{"compound": "HfCl4/α-Al2O3(0001) adsorption system, fluorinated surface with 15.3 bridging fluorine atoms/nm²", "system": "intact molecule, surface coverage 0.73 nm^-2", "method": "r2SCAN+rVV10", "min. nonbonded d(Hf···F), Hf in adsorbate, F in surface [angstrom]": 3.93, "largest adsorption-induced change in Hf-Cl bond length [angstrom]": 0.002}